DFT results

hexagonal Ni3In2(10-10) surface (P6_3/mmc), 9.0-Å-thick slab by r2SCAN+rVV10 (remark: doubtful: it includes the strain energy of another functional's geometry) → surface energy 1.61 J/m2
Nb2WSiGe (Pmc21) by PBEsol → density of states within about 0.4 eV of the Fermi level 0.600 states/eV per atom, shear modulus (Hill average) 117.7 GPa, Young's modulus (Hill average) 299.1 GPa, highest zone-centre vibration of the computed cell 422.6 cm⁻¹, energy of mixing from Nb2WSi2 and Nb2WGe2 in the P4/mbm structure 0.447 meV/atom, Poisson's ratio (Hill average) 0.270